{"formula": "Ti5Pd", "sg": "Cmmm", "case": "+1% uniaxial strain along [100]", "xc": "DFT (LDA)", "density of states within about 0.2 eV of the Fermi energy [states/eV per atom]": 1.443}
{"formula": "Hf2PdSi2", "sg": "Immm", "case": "at 1.5 GPa", "xc": "DFT (LDA)", "density of states within about 0.2 eV of the Fermi energy [states/eV per atom]": 0.531}
{"formula": "CaFe2Al3", "sg": "P4/mmm", "case": "+3.38% shear strain between [110] and [001]", "xc": "DFT (LDA)", "density of states within about 0.2 eV of the Fermi energy [states/eV per atom]": 1.094, "spin polarization near the Fermi level [%]": -37.99, "maximum site-projected spin moment [μ_B]": 1.337}
{"formula": "Ni2CuIn", "sg": "I4/mmm", "xc": "DFT (LDA)", "density of states within about 0.2 eV of the Fermi energy [states/eV per atom]": 0.346, "mean Fermi velocity ⟨v_F⟩ [10⁵ m/s]": 7.006}
{"formula": "L10 VPt", "xc": "SCAN", "remark": "doubtful: the average over energy may be far from the value at the Fermi level itself, and can even change the other way", "density of states within about 0.2 eV of the Fermi energy [states/eV per atom]": 0.579}
{"formula": "Ir2Ni2GeSi", "sg": "P4mm", "xc": "rev-vdW-DF2", "density of states within about 0.2 eV of the Fermi energy [states/eV per atom]": 0.884}
{"formula": "In2Te", "sg": "R-3m", "case": "at 2 GPa", "xc": "SCAN+rVV10", "density of states within about 0.2 eV of the Fermi energy [states/eV per atom]": 0.335}
{"formula": "NiHf", "sg": "P2_1/m", "xc": "BEEF-vdW", "density of states within about 0.2 eV of the Fermi energy [states/eV per atom]": 0.685, "mean Fermi velocity ⟨v_F⟩ [10⁵ m/s]": 2.943}
{"formula": "MgLaYAl", "sg": "F-43m", "xc": "DFT-HSE06", "density of states within about 0.2 eV of the Fermi energy [states/eV per atom]": 0.390, "mean Fermi velocity ⟨v_F⟩ [10⁵ m/s]": 4.787}
{"formula": "TaNi3Al2", "sg": "P4/mmm", "case": "on the lattice of TaIr3Al2", "xc": "optPBE-vdW", "density of states within about 0.2 eV of the Fermi energy [states/eV per atom]": 0.844}
{"formula": "TaMoVCrC2", "sg": "P4mm", "case": "-2% uniaxial strain along [110]", "xc": "MS-PBEl", "density of states within about 0.2 eV of the Fermi energy [states/eV per atom]": 0.512, "E(ε) − E(0) [meV per atom]": 9.105, "uniaxial stress (tension positive) [GPa]": -12.56}
{"formula": "Ga5N2P2As", "sg": "R3m", "xc": "optB88-vdW", "density of states within about 0.2 eV of the Fermi energy [states/eV per atom]": 0.058}